| Crystal | Case | Method | Remark | Result |
|---|---|---|---|---|
| a-Al2O3 with F at an areal density of 7.2 × 10¹⁴ cm⁻² | etch step *AlF2 + *O + HF(g) + H2O(g) → *AlF2-F + *O-H + H2O(g) (HF splitting its H-F bond over AlF2 and O, with H2O as the proton's relay), at a site with one Al that starts bonded to F at 1.65, F at 1.72, O at 1.79 and O at 1.82 Å, 1.11 nm² cell | r²SCAN+rVV10 | one patch of a glass that a learned potential made; one site of one small amorphous model; other bonds change too; the surface is metastable, as it has a lower form | zero-point contribution to ΔE_rxn from separated reactants to separated products 0.11 eV |
| F-terminated m-ZrO2(-111) (18.0 F nm⁻²) | ligand transfer F* + SiHCl(CH3)2 → Cl* + SiHF(CH3)2, which hands Cl to a top Zr atom (originally bonded to 5 F and 3 O), 1.33 nm² cell | r²SCAN+rVV10 | the ligand ends on another atom; the starting site has a lower form; the surface is metastable, as it has a lower form | zero-point vibrational energy correction to the overall reaction energy, separated reactants to separated products 0.00 eV |
| Si(001)-(2×1):Cl surface, apart from the reacting sites | reaction GeH2(g) → GeH2* (addition to dangling bonds; the Ge atom bridges the two sites) at the two atoms of one dimer (bare Ge and bare Ge), 2.36 nm² cell | r²SCAN+rVV10 | - | change in the product's energy relative to the separated reactants on including ZPE 0.15 eV |
| clean (110) surface of Nb | reaction MoO2Cl2 → MoO2Cl* + Cl* (dissociative adsorption), 1.23 nm² cell | r²SCAN+rVV10 | other bonds change too | change in the product's energy relative to the separated reactants on including ZPE -0.02 eV |